Computed values

According to PET-MAD-S 1.6 (machine-learned potential), Ti₉Nb [P-6m2] has a formation energy of 0.03 eV atom⁻¹.
According to MACE-MPA-0 (machine-learned potential), Sc₃YN [Pm-3m] has a formation energy of -0.54 eV atom⁻¹.
According to DFT (PBEsol), ScGa₃O₆ [Cm] has a formation energy of -2.37 eV atom⁻¹.
At the MACE-MPA-0 (machine-learned potential) level, ordered Cd₀.₅Zn₀.₅S [Ima2] shows a formation energy of -0.71 eV atom⁻¹.